According to PBEsol, a B-on-C substitution (site 1 of 4) in Hf7TiC8 in P4/mmm (1 in every 16 substituted) has a substitution energy E_sub of 1.21 eV.
At the PBEsol level, Cs2LiCrBr6 (10-10) in P-3m1 (thickness t = 6.4 Å) shows a surface energy σ of 0.10 J/m².
According to PBE0@PBE, the (11-20) surface of Ba2TlPCl2 in P-6m2 (8.9 Å film) has a calculated bandgap energy of 1.89 eV.
According to vdW-DF-cx, the (11-20) surface of BaTiF6 in R-3m (14.8 Å film) (remark: doubtful: it includes the strain energy of another functional's geometry) has a surface energy σ of 0.37 J/m².
At the r²SCAN-L level, YZrCo2 (110) in P4/mmm (thickness t = 9.0 Å) shows a mean density of states in a window of roughly ±0.2 eV centred on E_F of 0.842 states/eV per atom.
According to r²SCAN, IrIn2O6 (001) in P42/mnm (thickness t = 14.7 Å) has a net spin moment of 0.26 μ_B/atom.
According to HISS, Al5P3As2 in C2 has a calculated bandgap energy of 2.49 eV.
According to optPBE-vdW, a neutral P self-interstitial in Ga4PAsSb2 in Amm2 (supercell size: 32 atoms, reference: pure elements) (remark: doubtful: it includes the strain energy of another functional's geometry) has an E_form of 2.38 eV.
According to r²SCAN, Ta3Au2 (001) in I4/mmm (thickness t = 7.6 Å) has a surface energy σ of 1.83 J/m².
At the r²SCAN level, a Mn-on-Ir substitution (8-fold site) in Hf4Ir3Cu in I4/mmm (1 in every 12 substituted) shows a unit-cell parameter a of 4.646 angstrom, a lattice parameter c of 12.72 angstrom, a ⟨d⟩ from the doped site to its 8 NNs of 2.769 angstrom and a relative change in volume per atom of -1.472 %.
According to HSE06, MoSi2O6 (001) in C2/c (thickness t = 4.9 Å) has a calculated bandgap energy of 1.61 eV.
At the GFN1-xTB (tight binding) level, NbWS4 in R3m shows a mean density of states in a window of roughly ±0.4 eV centred on E_F of 0.504 states/eV per atom.
At the PBEsol level, Co2PtCu4 in P1 shows a mean density of states in a window of roughly ±0.4 eV centred on E_F of 0.837 states/eV per atom, a spin polarisation near the Fermi level of -60.15 %, a largest atomic spin magnetic moment of 1.597 Bohr magnetons and an alloy formation enthalpy from the R3 parent compounds Pt3Cu4 and Co3Cu4 of -13.99 meV atom⁻¹.
At the BEEF-vdW level, a Bi-on-S substitution (site 2 of 6) in NbWS3Se in P3m1 (1 in every 24 substituted) shows a mean density of states in a window of roughly ±0.4 eV centred on E_F of 0.459 states/eV per atom.
At the HSE06 level, a Pb-on-Bi substitution in NiBi2 in Pa-3 (1 in every 16 substituted) (remark: doubtful: it includes the strain energy of another functional's geometry) shows a substitution energy E_sub of 0.29 eV.
At the r²SCAN+SOC level, Pb3SnS3Se in R3m (remark: doubtful: it includes the strain energy of another functional's geometry) shows a heat of formation of -0.52 eV atom⁻¹.
At the r²SCAN+rVV10 level, a W-on-Zr substitution in ZrTi2NiSi4 in Pm (1 in every 4 substituted) (remark: doubtful: the average over energy may be far from the value at the Fermi level itself, and can even change the other way) shows a mean density of states in a window of roughly ±0.4 eV centred on E_F of 0.506 states/eV per atom.
According to r²SCAN, Ti2Nb2C3 in C2/m has a shortest interatomic distance of 2.115 angstrom.
At the PBEsol level, Ti4Pt4AlInSb2 in I-4 shows an absorption edge at α = 10 μm⁻¹ of 1.396 eV, a reflectance at 589 nm of 56.87 %, a real refractive index (589 nm) of 4.327, a k (589 nm) of 3.428, a real refractive index (193 nm) of 1.565 and a k (193 nm) of 2.219.
At the PBEsol+DMFT level, MnFeRh4Al2 in P4/mmm shows a maximum PM-phase persistent d-shell moment of 3.902 Bohr magnetons and a largest instantaneous d-shell magnetic moment of 4.016 Bohr magnetons.
According to PBEsol+SOC, MnCo5 (101) in P4/mmm (thickness t = 4.7 Å) has a net spin moment of 2.04 μ_B/atom.
According to HSE12, the (100) surface of BaAgInP2 in C2/m (12.9 Å film) has a calculated bandgap energy of 1.05 eV.
According to r²SCAN, P substituting for Se in CuTeSe in P213 (12.5% P) has a mean density of states in a window of roughly ±0.4 eV centred on E_F of 0.601 states/eV per atom.
At the PBEsol level, a neutral Mg vacancy in MgPt2Ga in I4/mmm (32-atom cell) shows a mean density of states in a window of roughly ±0.4 eV centred on E_F of 0.225 states/eV per atom.